4-layer stack of BN in Ab Bc Ca Ab stacking, sites lettered from the bottom, anions in capitals, doped by two symmetric gates, carriers at 300 K, atoms held fixed; LDA (remark: not checked against measurements); fraction of free carriers localised on layer 1 from the bottom at a hole concentration of 3×10¹³ cm⁻²: 0.60; fraction of free carriers localised on layer 2 from the bottom at a hole concentration of 3×10¹³ cm⁻²: 0.14; fraction of free carriers localised on layer 3 from the bottom at a hole concentration of 3×10¹³ cm⁻²: 0.09; fraction of free carriers localised on layer 4 from the bottom at a hole concentration of 3×10¹³ cm⁻²: 0.17; fraction of free carriers localised on layer 1 from the bottom at a hole concentration of 1×10¹³ cm⁻²: 0.81; fraction of free carriers localised on layer 2 from the bottom at a hole concentration of 1×10¹³ cm⁻²: 0.16
antiparallel bilayer SnSe2 with AbC AcB stacking, sites lettered from the bottom, anions in capitals, doped by two symmetric gates, carriers at 300 K, atoms held fixed; rev-vdW-DF2 (remark: not checked against measurements); fraction of free carriers localised on layer 1 from the bottom at a hole concentration of 3×10¹³ cm⁻²: 0.56; fraction of free carriers localised on layer 2 from the bottom at a hole concentration of 3×10¹³ cm⁻²: 0.44; fraction of free carriers localised on layer 1 from the bottom at a hole concentration of 1×10¹³ cm⁻²: 0.59; fraction of free carriers localised on layer 2 from the bottom at a hole concentration of 1×10¹³ cm⁻²: 0.41; fraction of free carriers localised on layer 1 from the bottom at a hole concentration of 0.3×10¹³ cm⁻²: 0.61; fraction of free carriers localised on layer 2 from the bottom at a hole concentration of 0.3×10¹³ cm⁻²: 0.39
3L-WS2 with AbA/CaC/AbA stacking order, sites lettered from the bottom, anions in capitals, doped by two symmetric gates, carriers at 300 K, atoms held fixed; rev-vdW-DF2 (remark: not checked against measurements); fraction of free carriers localised on layer 1 from the bottom at a hole concentration of 3×10¹³ cm⁻²: 0.26; fraction of free carriers localised on layer 2 from the bottom at a hole concentration of 3×10¹³ cm⁻²: 0.49; fraction of free carriers localised on layer 3 from the bottom at a hole concentration of 3×10¹³ cm⁻²: 0.26; fraction of free carriers localised on layer 1 from the bottom at a hole concentration of 1×10¹³ cm⁻²: 0.23; fraction of free carriers localised on layer 2 from the bottom at a hole concentration of 1×10¹³ cm⁻²: 0.53; fraction of free carriers localised on layer 3 from the bottom at a hole concentration of 1×10¹³ cm⁻²: 0.23
bilayer van der Waals heterostructure of MoSe2 on WSe2 with parallel alignment and AbA CaC stacking order, sites lettered from the bottom, anions in capitals, strained to a common lattice, doped by two symmetric gates, carriers at 300 K, atoms held fixed; r2SCAN+rVV10 (remark: not checked against measurements); fraction of free carriers localised on layer 1 from the bottom at a hole concentration of 3×10¹³ cm⁻²: 0.62; fraction of free carriers localised on layer 2 from the bottom at a hole concentration of 3×10¹³ cm⁻²: 0.38; fraction of free carriers localised on layer 1 from the bottom at a hole concentration of 1×10¹³ cm⁻²: 0.64; fraction of free carriers localised on layer 2 from the bottom at a hole concentration of 1×10¹³ cm⁻²: 0.36; fraction of free carriers localised on layer 1 from the bottom at a hole concentration of 0.3×10¹³ cm⁻²: 0.65; fraction of free carriers localised on layer 2 from the bottom at a hole concentration of 0.3×10¹³ cm⁻²: 0.35
bilayer van der Waals heterostructure of WS2 on MoS2 with parallel alignment and AbA CaC stacking order, sites lettered from the bottom, anions in capitals, strained to a common lattice, doped by two symmetric gates, carriers at 300 K, atoms held fixed; r2SCAN+rVV10 (remark: not checked against measurements); fraction of free carriers localised on layer 1 from the bottom at a hole concentration of 3×10¹³ cm⁻²: 0.45; fraction of free carriers localised on layer 2 from the bottom at a hole concentration of 3×10¹³ cm⁻²: 0.55; fraction of free carriers localised on layer 1 from the bottom at a hole concentration of 1×10¹³ cm⁻²: 0.44; fraction of free carriers localised on layer 2 from the bottom at a hole concentration of 1×10¹³ cm⁻²: 0.56; fraction of free carriers localised on layer 1 from the bottom at a hole concentration of 0.3×10¹³ cm⁻²: 0.43; fraction of free carriers localised on layer 2 from the bottom at a hole concentration of 0.3×10¹³ cm⁻²: 0.57
AbA BcB-stacked Janus bilayer WSSe (Se-W-S/S-W-Se), sites lettered from the bottom, anions in capitals, doped by two symmetric gates, carriers at 300 K, atoms held fixed; rev-vdW-DF2 with spin-orbit coupling (remark: not checked against measurements); fraction of free carriers localised on layer 1 from the bottom at a hole concentration of 3×10¹³ cm⁻²: 0.47; fraction of free carriers localised on layer 2 from the bottom at a hole concentration of 3×10¹³ cm⁻²: 0.53; fraction of free carriers localised on layer 1 from the bottom at a hole concentration of 1×10¹³ cm⁻²: 0.47; fraction of free carriers localised on layer 2 from the bottom at a hole concentration of 1×10¹³ cm⁻²: 0.53; fraction of free carriers localised on layer 1 from the bottom at a hole concentration of 0.3×10¹³ cm⁻²: 0.47; fraction of free carriers localised on layer 2 from the bottom at a hole concentration of 0.3×10¹³ cm⁻²: 0.53
α-In2Se3-structured bilayer In2S3 with cation coordination 6-4-4-6 and site sequence AcBbA BcCaB from bottom to top, sites lettered from the bottom, anions in capitals, doped by two symmetric gates, carriers at 300 K, atoms held fixed; rev-vdW-DF2 with spin-orbit coupling (remark: not checked against measurements); fraction of free carriers localised on layer 1 from the bottom at a hole concentration of 3×10¹³ cm⁻²: 0.51; fraction of free carriers localised on layer 2 from the bottom at a hole concentration of 3×10¹³ cm⁻²: 0.49; fraction of free carriers localised on layer 1 from the bottom at a hole concentration of 1×10¹³ cm⁻²: 0.52; fraction of free carriers localised on layer 2 from the bottom at a hole concentration of 1×10¹³ cm⁻²: 0.48; fraction of free carriers localised on layer 1 from the bottom at a hole concentration of 0.3×10¹³ cm⁻²: 0.55; fraction of free carriers localised on layer 2 from the bottom at a hole concentration of 0.3×10¹³ cm⁻²: 0.45
4-layer MoS2 slab with stacking order AbA BcB CaC AbA, sites lettered from the bottom, anions in capitals, doped by two symmetric gates, carriers at 300 K, atoms held fixed; rev-vdW-DF2 with spin-orbit coupling (remark: not checked against measurements); fraction of free carriers localised on layer 1 from the bottom at a hole concentration of 3×10¹³ cm⁻²: 0.11; fraction of free carriers localised on layer 2 from the bottom at a hole concentration of 3×10¹³ cm⁻²: 0.28; fraction of free carriers localised on layer 3 from the bottom at a hole concentration of 3×10¹³ cm⁻²: 0.38; fraction of free carriers localised on layer 4 from the bottom at a hole concentration of 3×10¹³ cm⁻²: 0.23; fraction of free carriers localised on layer 1 from the bottom at a hole concentration of 1×10¹³ cm⁻²: 0.05; fraction of free carriers localised on layer 2 from the bottom at a hole concentration of 1×10¹³ cm⁻²: 0.28
4-monolayer-thick MoSe2 film stacked AbA/BcB/AbA/BcB from bottom to top, sites lettered from the bottom, anions in capitals, doped by two symmetric gates, carriers at 300 K, atoms held fixed; r2SCAN+rVV10 (remark: not checked against measurements); fraction of free carriers localised on layer 1 from the bottom at a hole concentration of 3×10¹³ cm⁻²: 0.18; fraction of free carriers localised on layer 2 from the bottom at a hole concentration of 3×10¹³ cm⁻²: 0.33; fraction of free carriers localised on layer 3 from the bottom at a hole concentration of 3×10¹³ cm⁻²: 0.29; fraction of free carriers localised on layer 4 from the bottom at a hole concentration of 3×10¹³ cm⁻²: 0.20; fraction of free carriers localised on layer 1 from the bottom at a hole concentration of 1×10¹³ cm⁻²: 0.12; fraction of free carriers localised on layer 2 from the bottom at a hole concentration of 1×10¹³ cm⁻²: 0.40
a 3-layer stack of InSe in AbbA BccB CaaC stacking, sites lettered from the bottom, anions in capitals, doped by two symmetric gates, carriers at 300 K, atoms held fixed; LDA (remark: not checked against measurements); fraction of free carriers localised on layer 1 from the bottom at a hole concentration of 3×10¹³ cm⁻²: 0.28; fraction of free carriers localised on layer 2 from the bottom at a hole concentration of 3×10¹³ cm⁻²: 0.44; fraction of free carriers localised on layer 3 from the bottom at a hole concentration of 3×10¹³ cm⁻²: 0.28; fraction of free carriers localised on layer 1 from the bottom at a hole concentration of 1×10¹³ cm⁻²: 0.26; fraction of free carriers localised on layer 2 from the bottom at a hole concentration of 1×10¹³ cm⁻²: 0.47; fraction of free carriers localised on layer 3 from the bottom at a hole concentration of 1×10¹³ cm⁻²: 0.27
antiparallel bilayer PtS2 with AbC AcB stacking, sites lettered from the bottom, anions in capitals, doped by two symmetric gates, carriers at 300 K, atoms held fixed; rev-vdW-DF2 (remark: not checked against measurements); fraction of free carriers localised on layer 1 from the bottom at a hole concentration of 3×10¹³ cm⁻²: 0.54; fraction of free carriers localised on layer 2 from the bottom at a hole concentration of 3×10¹³ cm⁻²: 0.46; fraction of free carriers localised on layer 1 from the bottom at a hole concentration of 1×10¹³ cm⁻²: 0.54; fraction of free carriers localised on layer 2 from the bottom at a hole concentration of 1×10¹³ cm⁻²: 0.46; fraction of free carriers localised on layer 1 from the bottom at a hole concentration of 0.3×10¹³ cm⁻²: 0.54; fraction of free carriers localised on layer 2 from the bottom at a hole concentration of 0.3×10¹³ cm⁻²: 0.46
a bilayer of α-In2Se3 (fourfold side up) on α-In2Se3 (fourfold side down) in AbBcA BaCcB stacking, sites lettered from the bottom, anions in capitals, doped by two symmetric gates, carriers at 300 K, atoms held fixed; rev-vdW-DF2 with spin-orbit coupling (remark: not checked against measurements); fraction of free carriers localised on layer 1 from the bottom at a hole concentration of 3×10¹³ cm⁻²: 0.53; fraction of free carriers localised on layer 2 from the bottom at a hole concentration of 3×10¹³ cm⁻²: 0.47; fraction of free carriers localised on layer 1 from the bottom at a hole concentration of 1×10¹³ cm⁻²: 0.54; fraction of free carriers localised on layer 2 from the bottom at a hole concentration of 1×10¹³ cm⁻²: 0.46; fraction of free carriers localised on layer 1 from the bottom at a hole concentration of 0.3×10¹³ cm⁻²: 0.55; fraction of free carriers localised on layer 2 from the bottom at a hole concentration of 0.3×10¹³ cm⁻²: 0.45